According to PBEsol+D3, MgGa2Te4 (P-42m) (remark: without LO-TO splitting) has a highest phonon wavenumber at q = 0 (without LO–TO splitting) of 294 1/cm. According to DFT (PBEsol), Pt3Se2 (R32) (remark: without LO-TO splitting) has a highest phonon wavenumber at q = 0 (without LO–TO splitting) of 209 1/cm. At the HSE06 hybrid DFT level, Zr2Si2TeSe (P4mm) (-1% (110) biaxial strain) (remark: without LO-TO splitting) shows a highest phonon wavenumber at q = 0 (without LO–TO splitting) of 352 1/cm. According to r2SCAN meta-GGA, HgZn3Se3Te (Pmm2) (remark: without LO-TO splitting) has a highest phonon wavenumber at q = 0 (without LO–TO splitting) of 217 1/cm. According to DFT (PBEsol), GaAl3P2Bi2 (R3m) (ε_biax = +1.5% in the (0001) plane, all other strains zero) (remark: without LO-TO splitting) has a highest phonon wavenumber at q = 0 (without LO–TO splitting) of 407 1/cm. According to PET-OMat-S (machine-learned potential), InMgAgSe3 (Cm) (remark: without LO-TO splitting) has a highest phonon wavenumber at q = 0 (without LO–TO splitting) of 278 1/cm. At the PET-OMat-S (machine-learned potential) level, Tl2MoNaF6 (Fm-3m) (+2% (111) biaxial strain) (remark: without LO-TO splitting) shows a highest phonon wavenumber at q = 0 (without LO–TO splitting) of 484 1/cm. According to PBE0, Ag2NaKC4N4 (P2/m) (at 6 GPa) (remark: without LO-TO splitting) has a highest phonon wavenumber at q = 0 (without LO–TO splitting) of 2271 1/cm. At the r2SCAN meta-GGA level, V2Sn2CGe3 (Pmm2) (remark: doubtful: it relaxed to a cell whose proportions differ from the given one's by over 8%; without LO-TO splitting) shows a highest phonon wavenumber at q = 0 (without LO–TO splitting) of 615 1/cm. At the DFT-LDA level, SnNi2Zr2 (Cmmm) (remark: without LO-TO splitting) shows a highest phonon wavenumber at q = 0 (without LO–TO splitting) of 265 1/cm. According to PET-OMat-S (machine-learned potential), AlGa2AsSb2 (P3m1) (uniaxial [0001] strain of +2.25%, laterally clamped) (remark: without LO-TO splitting) has a highest phonon wavenumber at q = 0 (without LO–TO splitting) of 305 1/cm. At the DFT (PBEsol) level, TiAuAgCs2S4 (C222) (at 1 GPa) (remark: without LO-TO splitting) shows a highest phonon wavenumber at q = 0 (without LO–TO splitting) of 407 1/cm. At the r2SCAN meta-GGA level, ZnSnSe2 (Cm) (remark: without LO-TO splitting) shows a highest phonon wavenumber at q = 0 (without LO–TO splitting) of 231 1/cm. At the r2SCAN meta-GGA level, Mg2GaPN4 (Pmn21) (+0.8% biaxial strain in the (001) plane) (remark: without LO-TO splitting) shows a highest phonon wavenumber at q = 0 (without LO–TO splitting) of 931 1/cm. At the Stillinger-Weber (force field) level, Hg3SSe2 (P31m) (remark: without LO-TO splitting) shows a highest phonon wavenumber at q = 0 (without LO–TO splitting) of 336 1/cm. According to DFT (PBEsol), Ca3ZnO4 (I4/mmm) (remark: without LO-TO splitting) has a highest phonon wavenumber at q = 0 (without LO–TO splitting) of 448 1/cm.